First-principles data

amorphous In-Ga-Zn oxide (In:Ga:Zn = 3:2:1), O atom (bonded to 3 In; 3.19 Å from the defect) at an O vacancy (charge +2; the missing O was bonded to 1 In and 2 Ga; nearest metals Ga at 1.9 Å, Ga at 2.1 Å, In at 2.1 Å, In at 3.3 Å and Ga at 3.5 Å) | HSE06 on r²SCAN geometries (remark: such values missed their lab check; a learned potential made the glass; includes a lasting rearrangement of the glass) | C_Q(¹⁷O): 5.10 MHz
amorphous mixed oxide of indium, gallium and zinc in the atomic proportions 1:1:2, O atom (bonded to 1 In, 1 Ga and 2 Zn; 3.51 Å from the defect) at interstitial H (charge +1; as a hydroxyl; nearest metals Zn at 2.3 Å, Zn at 2.4 Å, Ga at 2.8 Å, Zn at 3.1 Å and Ga at 3.2 Å) | r2SCAN (remark: such values missed their lab check; a learned potential made the glass) | C_Q(¹⁷O): 3.99 MHz | asymmetry parameter of the nuclear quadrupole interaction: 0.79
amorphous mixed oxide of indium, gallium and zinc in the atomic proportions 1:3:6, O atom (neighbours Zn at 1.94 Å (which has 3 O), Ga at 1.94 Å (4 O), Ga at 1.97 Å (4 O), Zn at 2.37 Å (4 O); 2.0 Å from the defect) at an O vacancy (charge +2; the missing O was bonded to 2 Ga and 1 Zn; nearest metals Ga at 1.6 Å, Ga at 2.0 Å, Zn at 2.4 Å, Ga at 3.3 Å and Zn at 3.3 Å) | r2SCAN (remark: such values missed their lab check; a learned potential made the glass; includes a lasting rearrangement of the glass) | C_Q(¹⁷O): -4.46 MHz | asymmetry parameter of the nuclear quadrupole interaction: 0.88
amorphous In-Ga-Zn oxide (In:Ga:Zn = 1:4:1), O atom (bonded to 1 In and 2 Ga; 3.84 Å from the defect) at an O vacancy (charge 0; the missing O was bonded to 3 Ga; nearest metals Ga at 1.5 Å, Ga at 1.7 Å, Ga at 2.5 Å, Ga at 3.3 Å and Ga at 3.5 Å) | HSE06 on r²SCAN geometries (remark: such values missed their lab check; a learned potential made the glass) | C_Q(¹⁷O): 3.42 MHz
amorphous gallium zinc oxide with an atomic Ga:Zn ratio of 1:5, O atom (bonded to 4 Zn; 2.91 Å from the defect) at an O vacancy holding two H (charge +2; as one H on metal and a hydroxyl; the missing O was bonded to 4 Zn; nearest metals Zn at 1.9 Å, Zn at 2.0 Å, Zn at 2.4 Å, Zn at 2.7 Å and Zn at 3.5 Å) | LAK on r²SCAN geometries (remark: such values missed their lab check; a learned potential made the glass; the sign means little, as η is near 1) | C_Q(¹⁷O): -2.33 MHz
amorphous indium zinc oxide with an atomic In:Zn ratio of 2:1, O atom (bonded to 3 In; 3.69 Å from the defect) at interstitial H (charge -1; as a hydroxyl; nearest metals In at 2.6 Å, In at 2.8 Å, In at 2.8 Å, In at 2.8 Å and In at 3.2 Å) | HSE06 on r²SCAN geometries (remark: such values missed their lab check; a learned potential made the glass; it may ionize in a larger cell; metals trap two of the electrons, and in HSE06 such forms are almost never as stable as charge +1; includes a lasting rearrangement of the glass) | C_Q(¹⁷O): 5.02 MHz
amorphous Ga2O3, O atom (bonded to 3 Ga; 3.11 Å from the defect) at an O vacancy (charge 0; the missing O was bonded to 2 Ga; nearest metals Ga at 1.4 Å, Ga at 1.6 Å, Ga at 2.7 Å, Ga at 3.6 Å and Ga at 3.6 Å) | HSE06 on r²SCAN geometries (remark: such values missed their lab check; a learned potential made the glass) | C_Q(¹⁷O): 5.78 MHz
amorphous indium gallium oxide with an atomic In:Ga ratio of 1:1, O atom (bonded to 2 In and 1 Ga; 2.37 Å from the defect) at an O vacancy holding one H (charge -1; as H on metal; the missing O was bonded to 3 In and 1 Ga; nearest metals Ga at 1.7 Å, In at 2.0 Å, In at 2.4 Å, In at 2.7 Å and In at 2.9 Å) | r2SCAN (remark: such values missed their lab check; a learned potential made the glass; the structure isn't a minimum in HSE06; it may ionize in a larger cell; metals trap two of the electrons, and in HSE06 such forms are almost never as stable as charge +1) | C_Q(¹⁷O): 5.22 MHz | asymmetry parameter of the nuclear quadrupole interaction: 0.38
amorphous indium zinc oxide with an atomic In:Zn ratio of 1:2, O atom (bonded to 1 In and 3 Zn; 3.52 Å from the defect) at an O vacancy (charge +2; the missing O was bonded to 1 In and 3 Zn; nearest metals Zn at 2.0 Å, Zn at 2.1 Å, Zn at 2.5 Å, In at 2.8 Å and In at 2.9 Å) | HSE06 on r²SCAN geometries (remark: such values missed their lab check; a learned potential made the glass; includes a lasting rearrangement of the glass) | C_Q(¹⁷O): -1.73 MHz
amorphous gallium zinc oxide with an atomic Ga:Zn ratio of 2:1, O atom (bonded to 3 Ga; 2.62 Å from the defect) at an O vacancy (charge +2; the missing O was bonded to 3 Ga; nearest metals Ga at 2.3 Å, Ga at 2.4 Å, Ga at 2.7 Å, Zn at 2.9 Å and Ga at 3.1 Å) | HSE06 on r²SCAN geometries (remark: such values missed their lab check; a learned potential made the glass; includes a lasting rearrangement of the glass) | C_Q(¹⁷O): 6.65 MHz
amorphous gallium zinc oxide with an atomic Ga:Zn ratio of 1:1, O atom (bonded to 2 Ga and 1 Zn; 3.41 Å from the defect) at an O vacancy holding one H (charge +1; as H on metal; the missing O was bonded to 3 Ga; nearest metals Ga at 1.9 Å, Ga at 2.4 Å, Ga at 2.8 Å, Zn at 2.9 Å and Zn at 3.4 Å) | r2SCAN (remark: such values missed their lab check; a learned potential made the glass) | C_Q(¹⁷O): 4.72 MHz | asymmetry parameter of the nuclear quadrupole interaction: 0.02
amorphous mixed oxide of indium, gallium and zinc in the atomic proportions 4:2:3, O atom (bonded to 3 In and 1 Zn; 3.63 Å from the defect) at an O vacancy with one H 3.4 Å away (charge -1; as H on metal; the missing O was bonded to 1 In, 1 Ga and 2 Zn; the metals nearest to the vacant site are In at 1.4 Å, In at 2.1 Å, In at 2.1 Å, Zn at 3.0 Å and Ga at 3.4 Å) | LAK on r²SCAN geometries (remark: such values missed their lab check; a learned potential made the glass; metals trap two of the electrons, and in HSE06 such forms are almost never as stable as charge +1) | C_Q(¹⁷O): -2.19 MHz
amorphous In-Zn oxide (In:Zn = 1:1), O atom (bonded to 1 In and 3 Zn at 1.92 to 2.27 Å), defect-free, quenched sample 6 | HSE06 on r²SCAN geometries (remark: such values missed their lab check; a learned potential made the glass) | C_Q(¹⁷O): -3.15 MHz
low-density amorphous InGaZnO4 (5.24 g/cm³), O atom (bonded to 2 In and 1 Ga; 3.11 Å from the defect) at an O vacancy with one H 2.4 Å away (charge -1; as H on metal; the missing O was bonded to 1 Ga and 2 Zn; the metals nearest to the vacant site are Zn at 1.5 Å, Ga at 1.6 Å, Zn at 1.6 Å, Zn at 3.5 Å and Ga at 3.6 Å) | r2SCAN (remark: such values missed their lab check; a learned potential made the glass; metals trap two of the electrons, and in HSE06 such forms are almost never as stable as charge +1) | C_Q(¹⁷O): 4.31 MHz | asymmetry parameter of the nuclear quadrupole interaction: 0.87
amorphous mixed oxide of indium, gallium and zinc in the atomic proportions 1:2:1, O atom (bonded to 1 In and 2 Ga at 1.83 to 2.17 Å) (the lower in coupling of 2 such), pristine structure from quench run 5 | HSE06 on r²SCAN geometries (remark: such values missed their lab check; a learned potential made the glass) | C_Q(¹⁷O): 5.58 MHz
amorphous In-Ga oxide (In:Ga = 2:1), O atom (bonded to 3 In; 3.01 Å from the defect) at an O vacancy holding one H (charge -1; as H on metal; the missing O was bonded to 1 In and 2 Ga; nearest metals In at 1.7 Å, Ga at 1.9 Å, Ga at 2.4 Å, In at 3.2 Å and Ga at 3.4 Å) | HSE06 on r²SCAN geometries (remark: such values missed their lab check; a learned potential made the glass; it may ionize in a larger cell; metals trap two of the electrons, and in HSE06 such forms are almost never as stable as charge +1) | C_Q(¹⁷O): 6.01 MHz
amorphous indium zinc oxide with an atomic In:Zn ratio of 1:3, O atom (bonded to 1 In and 3 Zn at 2.00 to 2.31 Å), pristine structure from quench run 6 | HSE06 on r²SCAN geometries (remark: such values missed their lab check; a learned potential made the glass) | C_Q(¹⁷O): -2.92 MHz
amorphous indium zinc oxide with an atomic In:Zn ratio of 5:1, O atom (bonded to 3 In; 2.87 Å from the defect) at an O vacancy (charge 0; the missing O was bonded to 3 In; nearest metals In at 1.8 Å, In at 1.9 Å, In at 2.2 Å, Zn at 3.4 Å and Zn at 3.5 Å) | HSE06 on r²SCAN geometries (remark: such values missed their lab check; a learned potential made the glass; it may ionize in a larger cell; includes a lasting rearrangement of the glass; the sign means little, as η is near 1) | C_Q(¹⁷O): 3.04 MHz
amorphous mixed oxide of indium, gallium and zinc in the atomic proportions 10:1:1, O atom (bonded to 4 In at 2.25 to 2.40 Å), pristine structure from quench run 6 | HSE06 on r²SCAN geometries (remark: such values missed their lab check; a learned potential made the glass) | C_Q(¹⁷O): -3.30 MHz
amorphous indium gallium oxide with an atomic In:Ga ratio of 1:2, O atom (bonded to 1 In and 2 Ga; 3.58 Å from the defect) at an O vacancy holding two H (charge 0; as two H on metals; the missing O was bonded to 3 Ga; nearest metals Ga at 1.9 Å, Ga at 2.3 Å, Ga at 2.7 Å, Ga at 3.0 Å and Ga at 3.3 Å) | r2SCAN (remark: such values missed their lab check; a learned potential made the glass; includes a lasting rearrangement of the glass) | C_Q(¹⁷O): 5.19 MHz | asymmetry parameter of the nuclear quadrupole interaction: 0.33
amorphous gallium zinc oxide with an atomic Ga:Zn ratio of 1:2, O atom (bonded to 1 Ga and 3 Zn; 3.37 Å from the defect) at interstitial H (charge -1; as a hydroxyl; nearest metals Ga at 2.3 Å, Zn at 2.4 Å, Zn at 2.6 Å, Zn at 2.7 Å and Zn at 3.0 Å) | r2SCAN (remark: such values missed their lab check; a learned potential made the glass; metals trap two of the electrons, and in HSE06 such forms are almost never as stable as charge +1; includes a lasting rearrangement of the glass) | C_Q(¹⁷O): -3.26 MHz | asymmetry parameter of the nuclear quadrupole interaction: 0.61
amorphous mixed oxide of indium, gallium and zinc in the atomic proportions 2:3:1, O atom (bonded to 1 In and 3 Ga at 1.86 to 2.31 Å), pristine structure from quench run 8 | HSE06 on r²SCAN geometries (remark: such values missed their lab check; a learned potential made the glass) | C_Q(¹⁷O): 3.49 MHz
amorphous indium gallium oxide with an atomic In:Ga ratio of 3:1, O atom (bonded to 3 In and 1 Ga at 1.90 to 2.39 Å), pristine structure from quench run 8 | r2SCAN (remark: such values missed their lab check; a learned potential made the glass) | C_Q(¹⁷O): 2.44 MHz | asymmetry parameter of the nuclear quadrupole interaction: 0.80
amorphous Ga-Zn oxide (Ga:Zn = 5:1), O atom (bonded to 3 Ga at 1.86 to 1.90 Å) (the 2nd highest in coupling of 3 such), defect-free, quenched sample 7 | HSE06 on r²SCAN geometries (remark: such values missed their lab check; a learned potential made the glass) | C_Q(¹⁷O): 5.80 MHz
amorphous mixed oxide of indium, gallium and zinc in the atomic proportions 3:1:2, O atom (bonded to 3 In and 1 Zn; 2.69 Å from the defect) at interstitial H (charge -1; as a hydroxyl; nearest metals Ga at 2.3 Å, Zn at 2.6 Å, In at 2.7 Å, Ga at 2.8 Å and In at 2.8 Å) | LAK on r²SCAN geometries (remark: such values missed their lab check; a learned potential made the glass; it may ionize in a larger cell; metals trap two of the electrons, and in HSE06 such forms are almost never as stable as charge +1) | C_Q(¹⁷O): -3.14 MHz
amorphous mixed oxide of indium, gallium and zinc in the atomic proportions 1:3:2, O atom (bonded to 1 In, 1 Ga and 1 Zn at 1.83 to 2.14 Å), pristine structure from quench run 6 | r2SCAN (remark: such values missed their lab check; a learned potential made the glass) | C_Q(¹⁷O): 4.91 MHz | asymmetry parameter of the nuclear quadrupole interaction: 0.35
amorphous mixed oxide of indium, gallium and zinc in the atomic proportions 3:1:1, O atom (bonded to 2 In and 1 Zn at 1.88 to 2.13 Å), pristine structure from quench run 8 | r2SCAN (remark: such values missed their lab check; a learned potential made the glass) | C_Q(¹⁷O): 4.43 MHz | asymmetry parameter of the nuclear quadrupole interaction: 0.23
amorphous mixed oxide of indium, gallium and zinc in the atomic proportions 2:1:3, O atom (bonded to 2 In and 2 Zn; 3.36 Å from the defect) at an O vacancy (charge +2; the missing O was bonded to 3 In and 1 Zn; nearest metals In at 2.2 Å, Zn at 2.4 Å, In at 2.4 Å, In at 2.5 Å and Zn at 2.8 Å) | LAK on r²SCAN geometries (remark: such values missed their lab check; a learned potential made the glass) | C_Q(¹⁷O): -2.00 MHz
amorphous mixed oxide of indium, gallium and zinc in the atomic proportions 4:1:1, O atom (bonded to 2 In and 1 Zn at 1.88 to 2.10 Å), pristine structure from quench run 5 | r2SCAN (remark: such values missed their lab check; a learned potential made the glass) | C_Q(¹⁷O): 6.16 MHz | asymmetry parameter of the nuclear quadrupole interaction: 0.52
amorphous In-Ga-Zn oxide (In:Ga:Zn = 2:1:1), O atom (bonded to 2 In and 1 Ga at 1.86 to 2.19 Å), defect-free, quenched sample 8 | HSE06 on r²SCAN geometries (remark: such values missed their lab check; a learned potential made the glass) | C_Q(¹⁷O): 3.79 MHz
amorphous mixed oxide of indium, gallium and zinc in the atomic proportions 2:1:2, O atom (bonded to 2 In, 1 Ga and 1 Zn; 3.69 Å from the defect) at interstitial H (charge +1; as a hydroxyl; nearest metals Zn at 2.5 Å, Zn at 2.6 Å, In at 2.8 Å, In at 2.8 Å and In at 3.2 Å) | HSE06 on r²SCAN geometries (remark: such values missed their lab check; a learned potential made the glass; includes a lasting rearrangement of the glass; the sign means little, as η is near 1) | C_Q(¹⁷O): 2.15 MHz